GGA-PBE gives a neutral Mn-site vacancy (V_Mn) in CsCl-type HgMn (space group Pm-3m) (supercell size: 32 atoms) a DOS within ~0.4 eV of EF of 0.630 states/eV per atom, an electron spin polarization in an energy window around EF of -2.20 %, a net spin magnetisation per cell of 4.184 μ_B and a max. atomic spin moment ms of 3.980 μ_B.
r²SCAN predicts that GeSi4C4Sn (space group Cm) has a DOS within ~0.4 eV of EF of 0.093 states/eV per atom.
GGA-PBEsol gives ThCu2H2 (thorium copper hydride) (space group P6/mmm) a DOS within ~0.4 eV of EF of 0.477 states/eV per atom.
LDA gives ZrNbO4 (zirconium niobium oxide) (space group P-4m2) (remark: doubtful) a DOS within ~0.4 eV of EF of 0.505 states/eV per atom.
r2SCAN+rVV10 gives TaPtSe4 (tantalum platinum selenide) (space group P-3m1) a DOS within ~0.4 eV of EF of 0.305 states/eV per atom.
GGA-PBEsol predicts that Pd2Ga (space group Pnma) has a DOS within ~0.4 eV of EF of 0.378 states/eV per atom.
GGA-PBE predicts that LaCoSi (lanthanum cobalt silicide) (space group P4/nmm) has a DOS within ~0.4 eV of EF of 0.651 states/eV per atom, an electron spin polarization in an energy window around EF of 15.08 % and a max. atomic spin moment ms of 0.357 μ_B.
r²SCAN gives Ga replacing Pb (Ga_Pb) in Ge2PbSi (space group Pmm2) (on 1 of 8 sublattice sites) a DOS within ~0.4 eV of EF of 0.123 states/eV per atom.